formula	space group	case	theory	remark	result
TaMo$_{2}$Se$_{6}$	Cm	-	r2SCAN+D3(BJ)	-	cell volume per atom 21 Å3/atom
delta-chromium metal	-	-	MS-PBEl	-	density of states within about 0.4 eV of the Fermi energy 0.702 states/eV per atom
Cr6N2AsP	I-42m	-	LDA	doubtful: it includes the strain energy of another functional's geometry	formation energy referenced to the I4/mcm phases of Cr$_{3}$NAs and Cr$_{3}$NP -6.081 meV atom⁻¹
V$_{2}$Pt (0 0 1)	Fmmm	film 5.9 angstroms in thickness	r²SCAN	-	specific surface energy 3.4 J/m^2